Computed values

Within GGA-PBEsol, CrMoAs2 in Pmc21 (at 12 GPa) is found to have a density of states N(E) averaged over approximately E_F ± 0.2 eV of 0.763 states/eV per atom.